Simulation summary

Li3OI (Pm-3m)
functional: GGA-PBEsol
bulk elastic modulus: 48 GPa